Task: estimate the r2SCAN meta-GGA result for Ag3B5O9 [P212121] (temperature: 450).
Answer: highest principal lattice thermal conductivity (LTC) at 450 K from an r2SCAN phonon BTE calculation 1.48 W/(m K), average lattice thermal conductivity κL at 450 K without isotope scattering (Boltzmann transport equation, r2SCAN) 1.24 W/(m K), relative weight of four-phonon processes in the scattering of heat-conducting phonons at 450 K (r2SCAN Boltzmann transport) 13.8 %, cutoff MFP giving half of the total lattice thermal conductivity at 450 K by the BTE with the r2SCAN meta-GGA 0.7 nm, aa component of the lattice thermal conductivity tensor at 450 K (BTE with r2SCAN force constants) 1.48 W/(m K) and κL along b at 450 K (r2SCAN, phonon BTE) 0.84 W/(m K)